rev-vdW-DF2//r2SCAN+rVV10 run on α-cristobalite SiO2(101) surface with 4.9 single silanols/nm², etch step (*CH2)SiF2(CH3) + H2O(g) → *CH3 + SiF2(CH3)(OH)(g) (H2O breaking the last Si-C back bond), 1.63 nm² surface cell (remark: not checked against measurements) finished: ΔE_ads prior to reaction (< 0 when bound) = -0.63 eV, overall reaction energy (isolated reactants to isolated products) = -0.65 eV, overall reaction energy at the best site identified (reactants and products both separated) = -0.71 eV, energy of the adsorbed products relative to the separated reactants = -1.05 eV, desorption energy of the gas-phase product = 0.39 eV
r2SCAN+rVV10 run on Ge(100) (2×1) dimer surface, one OH and one H per dimer, OH on the same-side atom of successive dimers, reaction O-H* + Hf(NMe2)4 → O-Hf(NMe2)3* + HNMe2 (first ligand exchange), 1.28 nm² surface cell (remark: not checked against measurements) finished: adsorption energy of the reactant before it reacts (negative values mean binding) = -1.31 eV, reaction energy ΔE, separated reactants → separated products = -1.47 eV, reaction energy ΔE, separated reactants → adsorbed products (before desorption) = -2.68 eV, desorption energy of the gaseous product = 1.20 eV
ωB97M-V//r2SCAN+rVV10 run on clean m-HfO2(-111), etch step *HfF2 + *O + HF(g) → *HfF2-F + *O-H (HF splitting its H-F bond; once the site has reacted with 2 HF), 1.31 nm² surface cell (remark: not checked against measurements) finished: ΔE_ads before reaction (negative if bound) = -1.09 eV
rev-vdW-DF2//r2SCAN+rVV10 run on otherwise Cl-covered Si(001)-2×1, reaction GeH3C4H9(g) → GeH2C4H9* + H* (dissociative adsorption) at the two atoms of one dimer (bare Si and bare Si), 2.36 nm² cell (remark: not checked against measurements) finished: adsorption energy of the reactant before it reacts (negative values mean binding) = -1.02 eV, reaction energy with the separated reactants as the zero of energy, to the product = -2.20 eV, reaction energy at the most stable site found, from separated reactants to product = -2.60 eV
r2SCAN+rVV10 run on bare wurtzite ZnO(10-10), ligand transfer O* + TiF4 → O-TiF3* + F*, which hands F to a top Zn atom (originally bonded to 3 O), 1.34 nm² cell (remark: not checked against measurements) finished: ΔE_ads before reaction (negative if bound) = -2.48 eV
r2SCAN+rVV10 run on pristine rutile SnO2(110), ligand transfer O* + CCl4 → O-CCl3* + Cl*, which hands Cl to a top Sn atom (originally bonded to 5 O), 1.29 nm² surface cell (remark: not checked against measurements; sensitive to the slab's thickness) finished: ΔE_ads before reaction (negative if bound) = -0.94 eV, reaction energy from the separated reactants to the product, at the best site found = -2.59 eV
RPBE//r2SCAN+rVV10 run on clean (001) surface of GaAs in the c(4×4)β structure, reaction Al(CH3)3(g) → Al(CH3)2* + CH3* (dissociative adsorption) at the two atoms of one dimer (bare As and bare As), middle dimer of the dimer group, 1.28 nm² slab cell (remark: not checked against measurements) finished: adsorption energy of the reactant before it reacts (negative values mean binding) = 0.12 eV, reaction energy with the separated reactants as the zero of energy, to the product = 0.08 eV
rev-vdW-DF2//r2SCAN+rVV10 run on clean (0001)-oriented β-Si3N4 surface, etch step COF2(g) → COF (on 1 N and 1 Si) + F (on 1 Si) (COF2 breaking its C-F bond), 1.50 nm² surface cell (remark: not checked against measurements; the path starts from an adduct; the surface is metastable, as it has a lower form) finished: ΔE_ads prior to reaction (< 0 when bound) = -2.91 eV
r2SCAN+rVV10 run on Si0.5Ge0.5(100)-2×1 capped with one Cl per dimer atom, etch step Cl2(g) → Cl (held as an anion, near the surface but with no covalent bond to it) + Cl (on the site's own Si and its neighbour Ge), with the surface's Si-Ge parted (the first reaction of Cl2 near the Si-Si back bond of (*Ge)(*GeCl)(*Si)SiCl), 1.22 nm² surface cell (remark: not checked against measurements; one random arrangement of the alloy) finished: ΔE_ads before reaction (negative if bound) = -0.21 eV, reaction energy with the separated reactants as the zero of energy = -0.30 eV
r2SCAN+rVV10 run on Mo(110), with half a layer of O in threefold hollows (2×1), etch step HCl(g) → Cl (on 3 Mo) + H (on 1 O) (HCl splitting its H-Cl bond, starting over Mo and O), 1.12 nm² surface cell (remark: not checked against measurements) finished: ΔE_ads before reaction (negative if bound) = -0.42 eV, reaction energy with the separated reactants as the zero of energy = -1.54 eV
r2SCAN+rVV10 run on (100) HfF4 surface, ligand transfer F* + GeCl4 → Cl* + GeFCl3, which hands Cl to a top Hf atom (originally bonded to 6 F), 1.52 nm² surface cell (remark: not checked against measurements) finished: ΔE_ads before reaction (negative if bound) = -0.64 eV, overall reaction energy, separated reactants to separated products = 0.31 eV, reaction energy before product desorption, relative to the separated reactants = -0.41 eV, product desorption energy = 0.72 eV
ωB97M-V//r2SCAN+rVV10 run on pristine rutile TiO2(110), ligand transfer O* + NbF5 → O-NbF4* + F*, which hands F to a top Ti atom (originally bonded to 5 O), 1.15 nm² surface cell (remark: not checked against measurements; sensitive to the slab's thickness) finished: ΔE_ads before reaction (negative if bound) = -2.04 eV, reaction energy with the separated reactants as the zero of energy = -2.15 eV, reaction energy from the separated reactants to the product, at the best site found = -2.93 eV
ωB97M-V//r2SCAN+rVV10 run on hydroxylated hexagonal La2O3(0001) (10.0 OH nm⁻²), reaction O-HfCl3* + H2O → O-HfCl2(OH)* + HCl (co-reactant's ligand exchange; following O-H* + HfCl4 → O-HfCl3* + HCl; the grafted Hf is bonded to one O and two OH of the surface), 1.20 nm² surface cell (remark: not checked against measurements) finished: adsorption energy of the reactant before it reacts (negative values mean binding) = -0.89 eV, reaction energy ΔE, separated reactants → separated products = 0.58 eV, reaction energy ΔE, separated reactants → adsorbed products (before desorption) = 0.09 eV, desorption energy of the gaseous product = 0.49 eV
rev-vdW-DF2//r2SCAN+rVV10 run on ZnF2(110), ligand transfer F* + Al(CH3)3 → CH3* + AlF(CH3)2, which hands CH3 to a top Zn atom (originally bonded to 5 F), 1.65 nm² cell (remark: not checked against measurements) finished: ΔE_ads before reaction (negative if bound) = -1.38 eV, overall reaction energy, separated reactants to separated products = -0.05 eV
RPBE//r2SCAN+rVV10 run on 4H-SiC(0001) with single-bilayer steps and hydrogen passivation everywhere but the reaction site, reaction H2(g) + Cl* → H* + HCl(g) (exchange with a surface group; the two bonds swap partners) at a surface C atom at a step's edge, neighbouring C capped by H, 2.62 nm² simulation cell (remark: not checked against measurements) finished: adsorption energy of the reactant before it reacts (negative values mean binding) = 0.01 eV
r2SCAN+rVV10 run on H-terminated GaN(0001), reaction GaCl3(g) + H* → GaCl2* + HCl(g) (exchange with a surface group; the molecule's Cl atom bonds to the surface group's H atom, and the rest of the molecule stays on the surface) at a surface Ga atom, H coverage of 3/4 monolayer, surface supercell of 1.05 nm² (remark: not checked against measurements) finished: adsorption energy of the reactant before it reacts (negative values mean binding) = -1.68 eV, reaction energy ΔE, separated reactants → separated products = -0.95 eV, reaction energy ΔE, separated reactants → adsorbed products (before desorption) = -1.23 eV, desorption energy of the gaseous product = 0.28 eV